compound  system  method  remark  segregation energy relative to a substitutional site in bulk Ru (negative = favorable segregation) [eV]
Cr-decorated (21-31) twin boundary in hcp Ru  Ru substitutional site, 0.9 Å off the boundary plane, 1 solute/0.93 nm²  DFT-r2SCAN  this method missed its lab check  -0.26